| Compound | Space group | Functional | Lowest optical phonon at the zone centre (negative if imaginary) [cm⁻¹] |
|---|---|---|---|
| In₂SbBi | R3m | DFT (PBEsol) | 25.83 |